At the DFT-HSE06 level, LiTlTiF6 (P312) shows a computed Eg (direct) of 4.95 eV, a computed E_gap with SO coupling of 4.89 eV and a computed smallest direct gap including spin–orbit coupling (SOC) of 4.94 eV.

According to r2SCAN+rVV10, C16H12BrNO (P-1) has an EFG tensor eigenvalue Vzz for O of -12.6 ×10²¹ V/m², an oxygen electric field gradient (EFG) asymmetry parameter of 0.66, an O quadrupolar coupling magnitude of 7.80 MHz, a position of the highest-frequency peak in the oxygen NQR spectrum of 2.18 MHz, an EFG tensor eigenvalue Vzz for N of -4.76 ×10²¹ V/m² and a nitrogen electric field gradient (EFG) asymmetry parameter of 0.64.

According to DFT-r2SCAN, HfZr5Si4 (P4/m) has a single-crystal elastic constant C11 of 292 GPa, a single-crystal elastic constant C12 of 60.7 GPa, a single-crystal elastic constant C13 of 90.6 GPa, a single-crystal elastic constant C33 of 202 GPa, a single-crystal elastic constant C44 of 114 GPa and a single-crystal elastic constant C66 of 89.8 GPa.

According to DFT-r2SCAN, BaScV2O8 (P-3m1, #164) has a Ba 5d PDOS at EF (states/eV/Ba atom) of 0.026, a Sc 3d PDOS at EF (states/eV/Sc atom) of 0.030, a V 3d PDOS at EF (states/eV/V atom) of 0.023 and an O 2p PDOS at EF (states/eV/O atom) of 0.67.

At the DFT-r2SCAN level, LaY3Mg2 (P4/mmm, #123) shows a single-crystal elastic constant C11 of 58.9 GPa, a single-crystal elastic constant C12 of 21.9 GPa, a single-crystal elastic constant C13 of 32.0 GPa, a single-crystal elastic constant C33 of 43.5 GPa, a single-crystal elastic constant C44 of 36.3 GPa and a single-crystal elastic constant C66 of 34.1 GPa.

According to r2SCAN+U+rVV10, Cs3TlMn2Br8 (P-3m1, #164) has an energy above hull (E_hull) of 79 meV per atom, a mass density of 4.09 g/cm^3 and a formation energy E_f calculated with spin–orbit coupling (SOC) of -1.510 eV per atom.

According to DFT-r2SCAN, WZn6 (Fm-3m, #225) has a D(EF) with spin-orbit interaction of 0.40 per eV per atom and an E_coh with spin-orbit coupling of 2.31 eV per atom.

According to DFT-r2SCAN, Sc6Ru5Zn (Immm, #71) has an enthalpy of formation of -0.59 eV per atom.

At the DFT-r2SCAN level, Ca2NiRhSi2 (P-4m2, #115) shows a lightness in the CIE L*a*b* color space of 76, an a* of -4, a CIE b* of 11 and a C* of 12.

According to r2SCAN+rVV10, CrSbS3 (Pnma) has an electron band mass of 1.10 m_e.

At the r2SCAN+rVV10 level, BiCl2F (Immm, #71) shows a b-axis hole mass mh,b of 0.60 m_e, a m*h,a of 2.3 m_e and a mh* (∥ c) of 24 m_e.

At the DFT-r2SCAN level, LaBeGe2 (Cmcm) shows a lightness in the CIE L*a*b* color space of 78, an a* of 0.00, a CIE b* of 0.00 and a C* of 0.00.